Computed values

Task: estimate the r2SCAN on r2SCAN+rVV10 geometries result for 2H-WSe2 (P63/mmc) with Ru on 4.17% of the W sites (6.7×10²⁰ cm⁻³) (bulk layered crystal, periodic array of neutral dopants, at the undoped r2SCAN+rVV10 lattice, site symmetry mm2, no spin-orbit coupling) (remark: not checked against measurements; another form is close in energy, and other methods may prefer it).
Answer: shift caused by doping in the lowest of the levels split from the top of the valence band -0.102 eV, spectral weight in the lowest-energy level arising from valence band edge splitting 82 %, dopant-induced energy shift of the second-lowest-lying state split from the valence-band edge 0.321 eV and Bloch spectral weight of the second level of the split VBM in order of increasing energy 12 %

Q: What does DFT-r2SCAN give for Ga-doped MgZnO2 (Pmc2₁), 12.5% Ga_Zn, 2.6×10²¹ cm⁻³ (atomically ordered alloy, neutral dopants on a regular lattice, r2SCAN cell of the dopant-free crystal, SOC off) (remark: not checked against measurements)?
A: The shift caused by doping in the lowest of the levels split from the top of the valence band is -0.492 eV, the spectral weight in the lowest-energy level arising from valence band edge splitting is 10 %, the dopant-induced energy shift of the second-lowest-lying state split from the valence-band edge is -0.070 eV and the Bloch spectral weight of the second level of the split VBM in order of increasing energy is 79 %.

Q: What does LAK on r2SCAN geometries give for MgZnO2 (Pmc21) with Sn on 3.12% of the Mg sites (6.6×10²⁰ cm⁻³) (ordered alloy, periodic array of neutral dopants, at the undoped r2SCAN lattice, no spin-orbit coupling) (remark: not checked against measurements)?
A: The shift caused by doping in the lowest of the levels split from the top of the valence band is -0.249 eV, the spectral weight in the lowest-energy level arising from valence band edge splitting is 9 %, the dopant-induced energy shift of the second-lowest-lying state split from the valence-band edge is -0.008 eV, the Bloch spectral weight of the second level of the split VBM in order of increasing energy is 67 %, the doping shift of the third-lowest level of the split valence-band edge is 0.136 eV and the SW of the third-lowest valence-band-edge sublevel is 17 %.

Q: What does TASK on r2SCAN geometries give for 4H-SiC:Se (P63mc, [Se] = 3.0×10²¹ cm⁻³, 6.25% of Si sites) (ordered neutral k-site dopants, 4 C neighbors, undoped-host lattice (r2SCAN), site sym. m, w/o SOC) (remark: not checked against measurements; another form is close in energy, and other methods may prefer it)?
A: The shift caused by doping in the lowest of the levels split from the top of the valence band is -0.090 eV, the spectral weight in the lowest-energy level arising from valence band edge splitting is 44 %, the dopant-induced energy shift of the second-lowest-lying state split from the valence-band edge is 0.035 eV and the Bloch spectral weight of the second level of the split VBM in order of increasing energy is 38 %.

Q: What does DFT-r2SCAN give for 4H-SiC (P63mc) at a substitutional S doping level of 7.6×10²⁰/cm³ (1.56% of Si lattice sites) (periodic array of neutral dopants, hexagonal site beside 4 C, at the undoped r2SCAN lattice, site symmetry m, no SOC) (remark: not checked against measurements; another form is close in energy, and other methods may prefer it)?
A: The shift caused by doping in the lowest of the levels split from the top of the valence band is -0.335 eV, the spectral weight in the lowest-energy level arising from valence band edge splitting is 9 %, the dopant-induced energy shift of the second-lowest-lying state split from the valence-band edge is -0.018 eV, the Bloch spectral weight of the second level of the split VBM in order of increasing energy is 48 %, the doping shift of the third-lowest level of the split valence-band edge is 0.125 eV and the SW of the third-lowest valence-band-edge sublevel is 35 %.

Q: What does TASK on r2SCAN geometries give for tin-doped InP (F-43m) with a dopant concentration of 6.1×10²⁰ atoms/cm³ (3.12% of the phosphorus replaced) (ordered neutral dopants, r2SCAN+rVV10 lattice parameters of the pristine host, spin-orbit coupling neglected) (remark: not checked against measurements; its carriers are neither clearly free nor bound; the valence band edge is ill-defined)?
A: The doping-induced valence-band-edge shift ΔEv for the lowest split component (minority spin) is -0.341 eV, the minority-spin spectral weight of the lowest level of the split valence band edge is 39 %, the energy shift on doping of the second-lowest component of the split valence band maximum in the minority-spin channel is 0.382 eV and the minority-spin spectral weight of the second-lowest VBM sublevel is 59 %.

Task: estimate the LAK on r2SCAN geometries result for ZnO (P63mc) with Ti on 1.39% of the Zn sites (5.9×10²⁰ cm⁻³) (periodic array of neutral dopants, at the undoped r2SCAN lattice, no spin-orbit coupling) (remark: not checked against measurements).
Answer: shift caused by doping in the lowest of the levels split from the top of the valence band -0.307 eV, spectral weight in the lowest-energy level arising from valence band edge splitting 18 %, dopant-induced energy shift of the second-lowest-lying state split from the valence-band edge 0.059 eV and Bloch spectral weight of the second level of the split VBM in order of increasing energy 73 %

Q: What does HSE06 on r2SCAN geometries give for the 3C polytype of SiC (F-43m) with thallium substituting for 6.25% of the silicon at a dopant density of 3.0×10²¹ cm⁻³ (neutral dopants arranged periodically, fixed undoped r2SCAN cell, without spin-orbit interaction) (remark: not checked against measurements; its carriers are neither clearly free nor bound; the valence band edge is ill-defined)?
A: The shift caused by doping in the lowest of the levels split from the top of the valence band is -0.599 eV, the spectral weight in the lowest-energy level arising from valence band edge splitting is 35 %, the dopant-induced energy shift of the second-lowest-lying state split from the valence-band edge is 0.442 eV and the Bloch spectral weight of the second level of the split VBM in order of increasing energy is 55 %.